According to r²SCAN, GdYO₂ (P6₃/mmc, hexagonal) has a compression modulus of 109 GPa.